amorphous mixed oxide of indium, gallium and zinc in the atomic proportions 2:2:1, O atom (bonded to 2 In and 1 Ga; 3.07 Å from the defect) at interstitial H (charge -1; as H on metal; nearest metals In at 1.8 Å, In at 1.9 Å, Ga at 2.7 Å, Ga at 3.2 Å and In at 3.4 Å) / r2SCAN (remark: such values missed their lab check; a learned potential made the glass; usually not the lowest form at this charge) / quadrupole coupling C_Q of ¹⁷O 5.31 MHz / field-gradient asymmetry η 0.57
the reaction SiF(CH3)3* → SiF(CH3)2* + CH3* on Ir(111) / rev-vdW-DF2 / Si-C distance in the transition state (breaking bond) 2.81 Å / magnitude of the transition state's imaginary frequency (rigid slab) 52 cm-1 / net Bader charge on the adsorbate in the transition state 0.25 e / zero-point correction to the forward barrier -0.03 eV
lone potassium adatom on suspended monolayer graphene with a single C vacancy whose 3 bordering atoms are all nitrogen substitutionals / RPBE on r²SCAN+rVV10 geometries (remark: the same calculation in r2SCAN+rVV10 missed its lab check) / binding energy (at its deepest site, against the free atom, positive if bound) 2.78 eV / energy relative to the free atom (at the transition state for passing through) 5.11 eV / energy relative to an adatom on the pristine sheet (at its deepest site) -1.90 eV / energy relative to an adatom on the pristine sheet (at the transition state for passing through) 5.99 eV
amorphous Ta2O5 film surface with an areal OH density of 4.7/nm², reaction O-H* + Ru(EtCp)2 → O-Ru(EtCp)* + EtCpH (Ru(EtCp)2 = bis(ethylcyclopentadienyl)ruthenium) at a full inhibitor layer of acetylacetone (enol) (bound by Hacac + OH* → C5H7O2* + H2O; 3.1 per nm²), less one molecule per cell,, 1.27 nm² supercell / r²SCAN+rVV10 (remark: not checked against measurements; one patch of a glass that a learned potential made; the slab has a lower form) / reaction energy (from the separated reactants to the adsorbed products) 0.07 eV / reaction energy (from the separated reactants to the separated products) 1.58 eV
the aqueous conversion of [Al(C2H5O7P2)(H2O)4] (octahedral, singlet, ligand bound by 2 phosphoryl O, protonated at alcohol O and phosphoryl O) to [Al(C2H6O7P2)(OH)(H2O)3] (octahedral, singlet, ligand bound by 2 phosphoryl O, protonated at alcohol O and phosphoryl O ×2), balanced by liquid water; ligand, in any protonation state: 1-hydroxyethane-1,1-diphosphonate / LC-ωPBE-D3(BJ)/SMD//B3LYP-D4 with no outer waters (remark: not checked against measurements) / standard Gibbs energy change at 25 °C 5.9 kJ/mol
N at the Σ17 (530)[001] symmetric tilt grain boundary in bcc Mo, interstitial, 3.46 solute atoms per nm² / LAK + Landauer transport (remark: the same calculation in r2SCAN missed its lab check on pure metals' clean boundaries; may not be converged) / specific resistance added to the clean boundary's 0.101 fΩ m² / specific resistance 1.04 fΩ m² / mean electron reflection probability 54.5 % / Landauer conductance per area 0.5258 ×10¹⁵ S/m²
adsorbate-free Ru (0001) facet, surface Ru atom (bonded to H and 9 Ru, and to 2 C of the adsorbate; 0.2 Å above the adsorbate-free surface's top heavy atom) beside the adsorbed product of the step Et* → CH2=CH2* + H* (earlier: Et is adsorbed alone), surface concentration Γ = 0.99 nm⁻² / RPBE ΔSCF on r²SCAN+rVV10 geometries (remark: the product may have lower forms) / core-level Ru 3d5/2 binding energy (from the Fermi level, calibrated to one measured line) 279.96 eV / core-level Ru 3d5/2 binding-energy shift (relative to the substrate's own line) -0.04 eV
hydroxylated (-111) face of monoclinic-phase HfO2 with singly coordinated OH at 2.3 nm⁻² and bridging OH at 2.3 nm⁻², band of the bend of OH bonded to Hf (one mode per cell) at the reacting site before the step O-H* + MoO2Cl2 → O-MoO2Cl* + HCl, cell area 1.3 nm² / PBEsol (remark: not checked against measurements) / infrared intensity (per cell, field normal to the surface) 16 km/mol
SiI4* on Si-terminated PtSi(011) (setting with b < a < c) / RPBE//rev-vdW-DF2 (remark: the same calculation in rev-vdW-DF2 missed its lab check; a pose with a barely broken bond is lower; some starts fell apart, so it may be short-lived) / adsorption energy (negative if bound) 0.30 eV / formation energy (against HI(g), SiH4(g) and H2(g)) -2.02 eV
alpha-quartz SiO2 (space group P3221, trigonal), N_i, spin-polarized, total moment 1 μB at charge state -2 and 0 μB at charge state -3, not the lowest-energy structure but a metastable one at charge state -3 / HSE06 (remark: one charge is never the lowest (negative U); an unsure charge correction) / transition level above valence band (-2/-3) 6.73 eV / transition level below conduction band (-2/-3) 1.09 eV
amorphous-phase InGaZnO4, In atom (bonded to 6 O; 3.57 Å from the defect) at an O vacancy holding one H (charge -1; as H on metal; the missing O was bonded to 1 In and 3 Ga; nearest metals Ga at 2.0 Å, Ga at 2.2 Å, Ga at 2.5 Å, In at 2.5 Å and In at 2.9 Å) / LAK on r²SCAN geometries (remark: such values missed their lab check, which had only other elements; a learned potential made the glass; metals trap two of the electrons, and in HSE06 such forms are almost never as stable as charge +1) / quadrupole coupling C_Q of ¹¹⁵In 209 MHz
one Sb atom on free-standing monolayer h-BN with a six-atom hole (one ring), adatom binding site, substrate supercell of 66 atoms / HSE06+rVV10 on r²SCAN+rVV10 geometries / highest filled level relative to the vacuum (on the atom's side) -5.58 eV / lowest empty level relative to the vacuum (on the atom's side) -3.55 eV
Al-doped polar orthorhombic ZrO2 (Pca2₁) with Al on 6.25% of cation sites and charge-compensating vacancies on 1.56% of O sites, (001) film, -1% biaxial strain, Zr30Al2O63 SQS cell, homogeneous polarization switching via the tetragonal phase / LDA (remark: the same calculation in r2SCAN+rVV10 missed its lab check; real films switch at far lower fields) / intrinsic coercive field from the path's steepest slope (forward) 11.6 MV/cm / intrinsic coercive field from the path's steepest slope (backward) 7.8 MV/cm
interstitial H near the interface of amorphous Al2O3 on amorphous InGaZn4O7, 3.9 Å into the amorphous InGaZn4O7 from interface 2, bonded to 1 O at charge +1, bonded to 1 In + 1 Zn at charge -1 / r2SCAN (remark: one site in one model; includes a wider rearrangement of the stack; its depth differs with its charge; the same calculation in HSE06 missed its lab check) / effective correlation energy U (charge 0) -3.15 eV
HCN* → CN* + H* on the Si/Ti-terminated C54-TiSi2(131) surface (lattice parameters a < b < c) / harmonic transition-state theory on RPBE//rev-vdW-DF2 (remark: the surface itself rearranges) / log10 of the forward rate constant in s⁻¹ (200 °C) 7.7 / log10 of the forward rate constant in s⁻¹ (300 °C) 8.7 / log10 of the forward rate constant in s⁻¹ (400 °C) 9.5
elementary step SiH3SiHSiH3* → SiH3SiH* + SiH3* on Si-terminated RhSi(011) in the MnP structure (b < a < c setting) / RPBE//rev-vdW-DF2 (remark: an adsorbate has partly split) / activation barrier from the adsorbed reactant 0.40 eV